When the Nb-W-Ga compound Nb14WGa (P4/mmm, No. 123) is calculated with r²SCAN, the states at the Fermi level is 1.14 per eV per atom.
We ran r2SCAN+U on NaCrSi2O6 (C2/c, No. 15) and found that its bulk over shear modulus is 1.66, its longitudinal sound speed is 8.18 km/s, its transverse sound speed is 4.73 km/s, its mean sound speed is 5.25 km/s, its Debye temperature is 713 K and its minimum lattice thermal conductivity is 2.0 W/(m K).
We ran r2SCAN+rVV10 on RbGeCl5 (Imm2, No. 44) and found that its electron density of states mass is 1.5 m_e, its effective density of conduction states at 300 K is 4.7e+19 per cm³, its distance to the next conduction band is 2.84 eV, its hole mass is 2.8 m_e, its hole density of states mass is 3.1 m_e and its effective density of valence states at 300 K is 1.4e+20 per cm³.
When La4IrAsS2 (P2/m, No. 10) is calculated with r2SCAN+rVV10, the colour CIELAB (L*) is 64, the colour CIELAB (a*) is -2, the colour CIELAB (b*) is -4 and the colour CIELAB (C*) is 4.
We ran r²SCAN on the Hf-Rh-Pd compound Hf4RhPd3 (Pm, No. 6) and found that its states at Fermi level with spin-orbit coupling is 0.70 per eV per atom.
We ran r²SCAN on the La-Ni-Sn compound La3NiSn (P6_3/mmc, No. 194) and found that its colour CIELAB (L*) is 79, its colour CIELAB (a*) is 1, its colour CIELAB (b*) is 7 and its colour CIELAB (C*) is 7.
When Ga4HCl6 (Pmn21) is calculated with r2SCAN+rVV10, the band centre from the valence band top (filled shells, Cl 3p) is -2.44 eV.
When cadmium tin chloride (CdSnCl4) (P2/m, No. 10) is calculated with r2SCAN+rVV10, the electron mass (along b) is 0.50 m_e, the electron mass (at 2° from c) is 0.51 m_e and the electron mass (at 2° from the normal to the bc plane) is 3.2 m_e.
When the V-Fe-Sn compound V6FeSn (Pm-3, No. 200) is calculated with r²SCAN, the electrons per atom (filled shells, Sn 5p) is 3.2 and the band centre from the Fermi level (filled shells, Sn 5p) is -3.70 eV.
We ran r2SCAN+U on Sr3Fe2IrO9 (C2/m) and found that its electron density of states mass is 2.4 m_e, its effective density of conduction states at 300 K is 9.1e+19 per cm³, its distance to the next conduction band of its spin is 0.31 eV, its hole mass is 2.6 m_e, its hole density of states mass is 2.7 m_e and its effective density of valence states at 300 K is 1.1e+20 per cm³.
When the Mn-Fe compound MnFe2 (Immm, No. 71) is calculated with r²SCAN, the nearest neighbours (Fe–Fe) is 2.45 Å and the nearest neighbours (Mn–Mn) is 2.55 Å.
When CmIrH6 (R-3m, No. 166) is calculated with r²SCAN, the hole mass (in the ab plane) is 0.53 m_e and the hole mass (along c) is 0.40 m_e.